Computed values

Compound, Symmetry, Method, Remark, Formation enthalpy [eV per atom], lab value
RuNiZnGa, F-43m, LAK, -, -0.28, -
HfMoSe₃Te, P3m1, rev-vdW-DF2, -, -0.80, -
Sr₄ZnS₅, I4/mmm, DFT-PBEsol, -, -1.77, -
InAlPSb, Pm, DFT-PBEsol, -, -0.18, -
MgCd₄Se₅, R3m, DFT (r2SCAN), -, -0.90, -
TaAgGa, P4/nmm, vdW-DF2, doubtful: it includes the strain energy of another functional's geometry, 0.20, -
GaAl₄P₅, I-4, SCAN, doubtful: it includes the strain energy of another functional's geometry, -0.69, -
MgNiP, P4/nmm, hybrid DFT (HSE06), doubtful: it includes the strain energy of another functional's geometry, -0.65, -
Y₂Co₃Al, R-3m, AM05, -, -0.29, -
SnSiO₄, Cmmm, r²SCAN+rVV10, -, -2.38, -
Ta₄RuCo, I422, hybrid DFT (HSE06), -, -0.13, -
KSnO3, P4mm, DFT-PBEsol, -, -1.24, -
LaLuCo₂Si₂, Imma, MACE-MPA-0 (machine-learned potential), doubtful: it relaxed to a cell whose proportions differ from the given one's by over 8%, -0.70, -
In₂GaAl₃N₆, P31m, DFT (r2SCAN), -, -0.88, -
Y4FeRuNi2, I4/mmm, rSCAN, doubtful: it includes the strain energy of another functional's geometry, -0.17, -
Al₄SeS₅, P1, AM05, -, -0.93, -
stannite Ag₂ZnGeS₄, -, optPBE-vdW, -, -0.45, "Ag2ZnGeS4 (phase not stated): formation enthalpy = -448.9 kJ/mol (298.15 K, from equilibrium with GeS, Ge and ZnS, extrapolated from about 500 K, EMF of galvanic cells)"
TiHfN₂, R-3m, DFT (LDA), -, -2.18, -
Ca₄TiN₄, P-1, DFT-PBEsol, -, -1.26, -
Mg₃Sc₂O₆, R3m, DFT (LDA), doubtful: it includes the strain energy of another functional's geometry, -3.36, -
Co₄Ni₄AsP₃, I4mm, hybrid DFT (HSE06), -, -0.32, -
TiSiC₂, P6₃mc, rMS-RPBEl, -, -0.12, -
Mg₂Cu₂Al, Immm, hybrid DFT (HSE06), doubtful: it includes the strain energy of another functional's geometry, -0.15, -
ZrTi₂N₃, P4/nmm, hybrid DFT (HSE06), -, -1.78, -